Crystal & Space group & System & Method & Median mean free path of heat-carrying phonons [nm] & Median group velocity vg of the heat carriers [km/s] & Median lifetime of heat-carrying phonons [ps] \\
\hline
B2 Bi1 Ca1 O6 & R-3 & at a temperature of 600 K & r2SCAN & 8.7 & 2.5 & 3.0 \\
F5 O2 V3 & Immm & at a temperature of 600 K & r²SCAN+U & 37 & 3.1 & 9.6 \\
Ge1 O16 Si7 & P3121 & at a temperature of 300 K & r2SCAN & 16 & 3.1 & 7.1 \\
La2 Mg1 S5 Zn1 & Cmc21 & at a temperature of 300 K & r2SCAN & 36 & 2.7 & 11 \\
Cr1 N2 Sc1 & R-3m & at a temperature of 600 K & r2SCAN & 30 & 5.0 & 5.9 \\
Ba3 In1 S6 Sm1 & R-3c & at a temperature of 600 K & r²SCAN+rVV10 & 16 & 2.4 & 6.0 \\
Al2 As4 Sr3 & C2/c & at a temperature of 300 K & r²SCAN+rVV10 & 34 & 2.5 & 12 \\
ZnGa2Te3S & P1 & at 600 K & r²SCAN+rVV10 & 48 & 1.9 & 21 \\
Ag1 F8 Ni2 Zn1 & C2/m & at a temperature of 600 K & r²SCAN+U & 4.2 & 2.4 & 1.6 \\
Ba3 Br1 In1 Se4 & I4/mcm & at a temperature of 300 K & r²SCAN+rVV10 & 3.0 & 1.4 & 2.6 \\
Ga2 S5 Sr2 & Pbca & at a temperature of 300 K & r2SCAN & 37 & 2.4 & 13 \\
La1 O8 P2 Ti1 & C2 & at a temperature of 600 K & r²SCAN+U & 4.5 & 2.9 & 1.6 \\
Al3 Ge3 I1 Na4 O12 & P-43n & at a temperature of 600 K & r2SCAN & 22 & 2.2 & 8.7 \\
half-Heusler TiPdSn & - & at a temperature of 300 K & r2SCAN & 95 & 2.5 & 31 \\
t-lanthanum orthoniobate & - & at a temperature of 600 K & r2SCAN & 3.4 & 2.6 & 1.1 \\
YScW2N6 & C2/c & at 300 K & r2SCAN & 81 & 2.8 & 27 \\